formula & case & functional & remark & result \\
\hline
gaseous Lu(OH)2⁻ & anion of: dihydroxolutetium & ωB97M-V//ωB97X-D3(BJ) & - & 2S+1 (ground state) 1 \\
SiO2 on InGaZnO4 (both amorphous, model 2) & O atom (bonded to 2 Si at 1.63 to 1.64 Å with an angle of 116°; 2.7 Å into the amorphous SiO2 from the interface) in a stack & PBEsol ΔSCF on HSE06 geometries & atoms' shifts narrowly missed their lab check; one small model of the interface; includes this model's interface dipole & O 1s CLS vs. mean BE inside a-InGaZnO4 1.47 eV; initial-state O 1s core-level shift with respect to the average line position inside the a-InGaZnO4 -0.12 eV; core-hole screening contribution to the O 1s shift with respect to the average line in the interior of the amorphous InGaZnO4 1.59 eV \\
wurtzite AlN co-doped with Mg (8.33% of cation sites) and Hf (8.33% of cation sites) & (0001) thin film under 0% biaxial strain, one quasirandom Al40Mg4Hf4N48 supercell & LDA & not checked against measurements & lattice parameter a 3.155 angstrom; lattice parameter c 4.961 angstrom \\
gas-phase reaction Se(NH2)2 → Se(NH2) + NH2 & - & ωB97M(2)//PBE0-D3(BJ) & not checked against measurements & bond strength as the dissociation enthalpy at T = 298 K 238.7 kJ/mol \\
the aqueous cleavage of the Si-N bond of Si(NH2)F2-NHSiH3 (a cluster model of silicon nitride) by acid hydrolysis with H3O⁺ & 3 further explicit waters, etchant at 1 mol/L, associative path & ωB97M-V/SMD//B3LYP-D4 & this method missed its lab check; probably overstates the barrier, as another protonated group would leave first; ωB97M-V's Si-N barriers are far below those from measured etch rates & gas-phase electronic term ΔE‡_gas of the Gibbs energy of activation at 25 °C 39.6 kJ/mol; ΔΔG‡_solv (continuum model, 25 °C) 11.1 kJ/mol; ZPE contribution to ΔG‡ at 25 °C -7.3 kJ/mol; thermal correction to ΔH‡ at 25 °C (ZPE not included) -0.4 kJ/mol; −TΔS contribution to ΔG‡ at 25 °C -0.5 kJ/mol \\
an adlayer of CH3O on Si-terminated HfSi(210) (axes b < c < a) & 1.07 nm² cell & rev-vdW-DF2 & not checked against measurements; the surface itself rearranges & Ē_f per adsorbate (θ = 9.4 nm⁻², zero of energy: CH4(g), H2O(g), H2(g)) 0.13 eV \\
monolayer puckered SnS (free-standing) containing P_S & - & r2SCAN+rVV10 & such values missed their lab check & (+/0) CTL above the VBM 0.24 eV; (+/0) CTL below the CBM 1.63 eV; charge-state transition energy E(+1/0) on the absolute vacuum scale -4.71 eV; (0/-) CTL above the VBM 0.53 eV; (0/-) CTL below the CBM 1.34 eV; charge-state transition energy E(0/-1) on the absolute vacuum scale -4.42 eV \\
Ca-doped monoclinic Hf0.5Zr0.5O2 (P21/c) with Ca on 3.12% of cation sites and charge-compensating vacancies on 1.56% of O sites & epitaxial constraint: polar phase (001), biaxial strain 0%, orientation of lowest energy for this phase, 1 SQS, Zr16Hf15CaO63 & PBEsol & not checked against measurements & mean static dielectric constant at fixed strain 19.2; out-of-plane static permittivity at fixed strain, long axis along the film normal and twofold axis in plane 16.2; ε_∞ (mean) 5.08; lowest principal low-frequency permittivity at constant strain, electronic plus ionic 15.9; intermediate principal static κ at fixed strain 20.7; highest principal static relative permittivity at constant strain 21.2 \\